RbTlSe2 [#140]; HSE06; theoretical band gap E_g: 1.9 eV